When Sn$_4$SbAs$_3$S$_2$Te$_8$ (Cm, #8) is calculated with r2SCAN+rVV10 (remark: doubtful: it includes the strain energy of another functional's geometry), the ΔH$_{mix}$ relative to Sn$_2$Sb$_2$STe$_4$ (P$\bar{3}$m1) and Sn$_2$As$_2$STe$_4$ (P$\bar{3}$m1) is 2.354 meV/atom.